compound; system; method; remark; result
the aqueous cleavage of the Si-O bond of Si(C(CH3)3)(CH3)2-OSiH3 (a cluster model of a silylated oxide or low-k film) by HF2⁻; 3 further explicit waters, etchant at 1 mol/L, direct path with no adduct; ωB97M-V/C-PCM//B3LYP-D4; "this method missed its lab check; the change with temperature is unreliable"; log10 of the Eyring rate constant per bond (s⁻¹) at 80 °C and 1 M etchant -5.2
Ga-O cleavage reaction in the wet etch of Ga silicate by aqueous HF2⁻ (model cluster Ga(OH)2(H2O)-OSi(OH)3); 3 additional explicit water molecules, 1 M etchant, pathway in which the metal first binds the incoming group; ωB97M-V/SMD//B3LYP-D4; "this method missed its lab check; the change with temperature is unreliable; the metal has fewer neighbors than in many solids, so may react far more easily than its film; the metal may hold too few waters; ωB97M-V's barriers on metals are below measured ones; forms with a further bridge, which can be much lower, were left out"; log10 of the Eyring rate constant per bond (s⁻¹) at 80 °C and 1 M etchant 7.8
Si(OSiH3)2(NH2)-NHSiH3 + H2F3⁻ reaction in water (Si–N cleavage, silicon oxynitride cluster model); 3 extra explicit H2O, [etchant] = 1 M, associative pathway; r2SCAN-D4/SMD//B3LYP-D4; "this method missed its lab check; the change with temperature is unreliable; probably overstates the barrier, as another protonated group would leave first; ωB97M-V's Si-N barriers are far below those from measured etch rates"; log10 of the Eyring rate constant per bond (s⁻¹) at 80 °C and 1 M etchant 5.5
Si–Si cleavage step in silicon wet etching by aqueous HF2⁻ with NH4⁺ (cluster model SiH(SiH3)(OH)-SiH3); 1 M pre-complexed etchant, +3 explicit H2O, associative route; LC-ωPBE-D3(BJ)/SMD//B3LYP-D4; "this method missed its lab check; the change with temperature is unreliable"; per-bond log10 TST rate (rate in s⁻¹) for 1 M preassociated etchant at T = 80 °C -2.9
aqueous-phase oxidation of SiH(SiH3)(OH)-SiH3 (a model cluster for silicon) by ClO⁻ at the Si-Si bond; one-step oxidation pathway at c_etchant = 1 M, model with 3 additional explicit H₂O; ωB97M-V/C-PCM//B3LYP-D4; "this method missed its lab check; the change with temperature is unreliable; only the oxidant's O transfer was searched, and its Cl transfer may be much faster"; log10 of the Eyring rate constant per bond (s⁻¹) at 80 °C and 1 M etchant 6.0
Si-Ge bond oxidation in an aqueous medium with ClO⁻ as the oxidant (SiGe represented by a SiH3-GeH3 cluster); one-step oxidation pathway at c_etchant = 1 M, model with 3 additional explicit H₂O; DLPNO-CCSD(T)/CBS//B3LYP-D4 plus ωB97M-V/SMD solvation; "this method missed its lab check; the change with temperature is unreliable; only the oxidant's O transfer was searched, and its Cl transfer may be much faster; ωB97M-V's barriers for Ge and SiGe are far above those from measured etch rates"; log10 of the Eyring rate constant per bond (s⁻¹) at 80 °C and 1 M etchant 2.6
oxidation of the SiH3-H Si-H bond by H2O2 in F⁻-containing aqueous solution; +3 explicit H2O, [preassociated etchant] = 1 M, stepwise oxidation; PBE0-D3(BJ)/SMD//B3LYP-D4; "this method missed its lab check; the change with temperature is unreliable"; per-bond log10 TST rate (rate in s⁻¹) for 1 M preassociated etchant at T = 80 °C -4.0
the aqueous cleavage of the Si-N bond of SiH(OH)2-NHSiH3 (a cluster model of silicon nitride) by HO2⁻ (keeping its O-O bond); 3 further explicit waters, etchant at 1 mol/L, associative path; r2SCAN-D4/SMD//B3LYP-D4; "this method missed its lab check; the change with temperature is unreliable; ωB97M-V's Si-N barriers are far below those from measured etch rates"; log10 of the Eyring rate constant per bond (s⁻¹) at 80 °C and 1 M etchant 7.6
aqueous cleavage of the Si-H bond of SiH2(CH3)-H (a cluster model of hydrogen-rich SiC or SiCO) by HF; 1 M etchant, +3 explicit H2O, direct reaction, no adduct formed; ωB97M-V/C-PCM//B3LYP-D4; "this method missed its lab check; the change with temperature is unreliable"; log10 of the Eyring rate constant per bond (s⁻¹) at 80 °C and 1 M etchant -4.2
Si–Si hydrolysis of SiH(SiH3)(OH)-SiH3 (silicon cluster model, aqueous, NH3-assisted); 3 extra explicit H2O, [etchant] = 1 M, associative pathway; r2SCAN-D4/SMD//B3LYP-D4; "this method missed its lab check; the change with temperature is unreliable"; log10 of the Eyring rate constant per bond (s⁻¹) at 80 °C and 1 M etchant 3.6
aqueous cleavage of the Si-O bond of SiH(SiH3)2-OH (a cluster model of silicon) by F⁻; 3 extra explicit H2O, [etchant] = 1 M, associative pathway; ωB97M-V/C-PCM//B3LYP-D4; "this method missed its lab check; the change with temperature is unreliable; rough, as its top isn't a saddle"; log10 of the Eyring rate constant per bond (s⁻¹) at 80 °C and 1 M etchant -1.6
the aqueous cleavage of the Zn-Se bond of Zn(OH)(H2O)2-SeH (a cluster model of ZnSe) by water; 3 further explicit waters, in pure water, hydrolysis; LC-ωPBE-D3(BJ)/SMD//B3LYP-D4; "this method missed its lab check; the change with temperature is unreliable; the metal has fewer neighbors than in many solids, so may react far more easily than its film; the metal may hold too few waters; ωB97M-V's barriers on metals are below measured ones"; "decadic logarithm of the Eyring–Polanyi rate per bond in s⁻¹ at 80 °C in neat water 4.7; decadic logarithm of the Eyring–Polanyi rate per bond in s⁻¹ at 160 °C in neat water 4.5"
H3PO4-promoted Si–O bond cleavage by water in the titanium silicate cluster Si(OH)3-OTi(OH)3 in aqueous solution; 3 extra explicit H2O, [etchant] = 1 M, associative pathway; LC-ωPBE-D3(BJ)/SMD//B3LYP-D4; "this method missed its lab check; the change with temperature is unreliable; the metal has fewer neighbors than in many solids, so may react far more easily than its film; the metal may hold too few waters; forms with a further bridge, which can be much lower, were left out"; "log10 of the Eyring rate constant per bond (s⁻¹) at 80 °C and 1 M etchant 0.7; log10 of the Eyring rate constant per bond (s⁻¹) at 160 °C and 1 M etchant 2.4"
H2PO4⁻-mediated Si–N bond scission in the SiCN model cluster Si(CH3)(OH)2-NHSiH3 in water; 3 extra explicit H2O, [etchant] = 1 M, associative pathway; PBE0-D3(BJ)/SMD//B3LYP-D4; "this method missed its lab check; the change with temperature is unreliable; ωB97M-V's Si-N barriers are far below those from measured etch rates"; "log10 of the Eyring rate constant per bond (s⁻¹) at 80 °C and 1 M etchant 1.5; log10 of the Eyring rate constant per bond (s⁻¹) at 160 °C and 1 M etchant 1.5"
Si(OSiH3)3-NHSiH3 + H2F3⁻ reaction in water (Si–N cleavage, silicon oxynitride cluster model); 3 extra explicit H2O, [etchant] = 1 M, associative pathway; LC-ωPBE-D3(BJ)/SMD//B3LYP-D4; "this method missed its lab check; the change with temperature is unreliable; ωB97M-V's Si-N barriers are far below those from measured etch rates"; log10 of the Eyring rate constant per bond (s⁻¹) at 80 °C and 1 M etchant 2.3
aqueous cleavage of the Sn-O bond of Sn(CH3)2(OH)-OSn(OH)2CH3 (a cluster model of a tin-oxo resist) by HF2⁻; 3 additional explicit water molecules, 1 M etchant, pathway in which the metal first binds the incoming group; ωB97M-V/C-PCM//B3LYP-D4; "this method missed its lab check; the change with temperature is unreliable; the metal has fewer neighbors than in many solids, so may react far more easily than its film; the metal may hold too few waters; ωB97M-V's barriers on metals are below measured ones; forms with a further bridge, which can be much lower, were left out"; log10 of the Eyring rate constant per bond (s⁻¹) at 80 °C and 1 M etchant 6.1